TiGa2Al [I4/mmm] was studied in r2SCAN, where its resistivity–mean free path product in the basal plane equals 14.80 10⁻¹⁶ Ω m² and its ρ × λ parallel to the c axis equals 14.24 10⁻¹⁶ Ω m². Within PBEsol, Y2SiSe [P4/mmm] (on the lattice of Sc2SiSe) is found to have a resistivity–mean free path product in the basal plane of 27.80 10⁻¹⁶ Ω m² and a ρ × λ parallel to the c axis of 24.61 10⁻¹⁶ Ω m². MgHfZn [I4mm] was studied in r2SCAN, where its resistivity–mean free path product in the basal plane equals 10.42 10⁻¹⁶ Ω m² and its ρ × λ parallel to the c axis equals 33.16 10⁻¹⁶ Ω m². Within PBEsol, Hf<sub>2</sub>OSe [No. 160] is found to have a resistivity–mean free path product in the basal plane of 12.38 10⁻¹⁶ Ω m², a Poisson's ratio (Voigt–Reuss–Hill average) of 0.328, a v<sub>L</sub> (polycrystal) of 4.465 km/s, an isotropic aggregate V<sub>S</sub> of 2.259 km/s and a θ<sub>D</sub> from elastic constants of 305.6 K. Mg2ScGe [P4/mmm] was studied in r2SCAN, where its resistivity–mean free path product in the basal plane equals 14.55 10⁻¹⁶ Ω m² and its ρ × λ parallel to the c axis equals 17.47 10⁻¹⁶ Ω m². Pd<sub>2</sub>AsTe [No. 187] was studied in PBEsol, where its resistivity–mean free path product in the basal plane equals 11.16 10⁻¹⁶ Ω m² and its ρ × λ parallel to the c axis equals 9.649 10⁻¹⁶ Ω m². L10 PtCd was studied in r2SCAN, where its resistivity–mean free path product in the basal plane equals 12.66 10⁻¹⁶ Ω m² and its ρ × λ parallel to the c axis equals 9.390 10⁻¹⁶ Ω m². ScTiAuGa [P4mm] (on the lattice of ScTiIrGa) was studied in PBEsol, where its resistivity–mean free path product in the basal plane equals 9.768 10⁻¹⁶ Ω m² and its ρ × λ parallel to the c axis equals 17.23 10⁻¹⁶ Ω m². AuCd [No. 123] was studied in PBEsol, where its resistivity–mean free path product in the basal plane equals 9.154 10⁻¹⁶ Ω m² and its ρ × λ parallel to the c axis equals 9.030 10⁻¹⁶ Ω m². Hf<sub>2</sub>TiC<sub>3</sub> [No. 139] was studied in PBEsol, where its resistivity–mean free path product in the basal plane equals 30.45 10⁻¹⁶ Ω m², its ρ × λ parallel to the c axis equals 28.56 10⁻¹⁶ Ω m², its Poisson's ratio (Voigt–Reuss–Hill average) equals 0.202, its v<sub>L</sub> (polycrystal) equals 6.846 km/s, its isotropic aggregate V<sub>S</sub> equals 4.182 km/s and its θ<sub>D</sub> from elastic constants equals 608.8 K. ZnScZr<sub>2</sub> [No. 99] (using the MgScZr<sub>2</sub> cell parameters) was studied in PBEsol, where its resistivity–mean free path product in the basal plane equals 13.89 10⁻¹⁶ Ω m² and its ρ × λ parallel to the c axis equals 25.27 10⁻¹⁶ Ω m². RhCu [No. 129] was studied in PBEsol, where its resistivity–mean free path product in the basal plane equals 7.890 10⁻¹⁶ Ω m² and its ρ × λ parallel to the c axis equals 9.140 10⁻¹⁶ Ω m². SrPtAl<sub>2</sub>Si [No. 107] was studied in PBEsol, where its resistivity–mean free path product in the basal plane equals 12.74 10⁻¹⁶ Ω m², its ρ × λ parallel to the c axis equals 18.35 10⁻¹⁶ Ω m², its Poisson's ratio (Voigt–Reuss–Hill average) equals 0.273, its v<sub>L</sub> (polycrystal) equals 5.037 km/s, its isotropic aggregate V<sub>S</sub> equals 2.814 km/s and its θ<sub>D</sub> from elastic constants equals 347.6 K. PdCu<sub>3</sub> [No. 139] was studied in r2SCAN, where its resistivity–mean free path product in the basal plane equals 9.223 10⁻¹⁶ Ω m² and its ρ × λ parallel to the c axis equals 7.902 10⁻¹⁶ Ω m². Within PBEsol, LaMgAg<sub>2</sub>In<sub>2</sub> [No. 164] is found to have a resistivity–mean free path product in the basal plane of 15.52 10⁻¹⁶ Ω m², a ρ × λ parallel to the c axis of 10.78 10⁻¹⁶ Ω m², a Poisson's ratio (Voigt–Reuss–Hill average) of 0.355, a v<sub>L</sub> (polycrystal) of 3.553 km/s, an isotropic aggregate V<sub>S</sub> of 1.683 km/s and a θ<sub>D</sub> from elastic constants of 198.2 K. VMo [No. 129] was studied in r2SCAN, where its resistivity–mean free path product in the basal plane equals 6.243 10⁻¹⁶ Ω m² and its ρ × λ parallel to the c axis equals 7.069 10⁻¹⁶ Ω m². Within PBEsol, NiGaGe [P4/nmm] is found to have a resistivity–mean free path product in the basal plane of 10.62 10⁻¹⁶ Ω m², a ρ × λ parallel to the c axis of 12.39 10⁻¹⁶ Ω m², a Poisson's ratio (Voigt–Reuss–Hill average) of 0.290, a v<sub>L</sub> (polycrystal) of 4.954 km/s, an isotropic aggregate V<sub>S</sub> of 2.692 km/s and a θ<sub>D</sub> from elastic constants of 368.0 K. Within PBEsol, Ta2Pt [I4/mcm] is found to have a resistivity–mean free path product in the basal plane of 16.53 10⁻¹⁶ Ω m², a ρ × λ parallel to the c axis of 12.48 10⁻¹⁶ Ω m², a Poisson's ratio (Voigt–Reuss–Hill average) of 0.308, a v<sub>L</sub> (polycrystal) of 4.750 km/s, an isotropic aggregate V<sub>S</sub> of 2.502 km/s and a θ<sub>D</sub> from elastic constants of 322.0 K. TiW<sub>2</sub> [No. 164] was studied in r2SCAN+rVV10, where its resistivity–mean free path product in the basal plane equals 6.744 10⁻¹⁶ Ω m² and its ρ × λ parallel to the c axis equals 7.545 10⁻¹⁶ Ω m². Within r2SCAN, ZrTa<sub>2</sub>W [No. 123] is found to have a resistivity–mean free path product in the basal plane of 5.294 10⁻¹⁶ Ω m² and a ρ × λ parallel to the c axis of 11.19 10⁻¹⁶ Ω m². Within PBEsol+D3, Al [No. 225] (uniaxial strain ε = -2.4% along [111]) is found to have a resistivity–mean free path product in the basal plane of 4.906 10⁻¹⁶ Ω m² and a ρ × λ parallel to the c axis of 5.336 10⁻¹⁶ Ω m². Within PBEsol, MgGa<sub>2</sub>Ge [No. 123] is found to have a resistivity–mean free path product in the basal plane of 6.788 10⁻¹⁶ Ω m², a ρ × λ parallel to the c axis of 5.873 10⁻¹⁶ Ω m², a Poisson's ratio (Voigt–Reuss–Hill average) of 0.421, a v<sub>L</sub> (polycrystal) of 3.681 km/s, an isotropic aggregate V<sub>S</sub> of 1.356 km/s and a θ<sub>D</sub> from elastic constants of 174.9 K. Within PBEsol, RuPd [No. 164] is found to have a resistivity–mean free path product in the basal plane of 5.162 10⁻¹⁶ Ω m² and a ρ × λ parallel to the c axis of 8.414 10⁻¹⁶ Ω m². TiTa<sub>2</sub> [No. 139] was studied in PBEsol, where its resistivity–mean free path product in the basal plane equals 4.174 10⁻¹⁶ Ω m² and its ρ × λ parallel to the c axis equals 5.574 10⁻¹⁶ Ω m².